First-principles data

1. amorphous indium-gallium oxide (1:2 In:Ga), Ga atom (bonded to 5 O; 3.61 Å from the defect) at an O vacancy holding two H (charge 0; as two H on metals; the missing O was bonded to 1 In and 2 Ga; nearest metals Ga at 1.9 Å, In at 2.4 Å, In at 3.1 Å, Ga at 3.3 Å and Ga at 3.4 Å): r2SCAN (remark: not checked against measurements; a learned potential made the glass; includes a lasting rearrangement of the glass; with the core hole its sign may differ) initial-state contribution to the Ga 1s binding energy shift from the average over Ga atoms in the defect-free film -0.45 eV, initial-state contribution to the Ga 1s binding energy shift, referenced to the same atom with no defect present -0.23 eV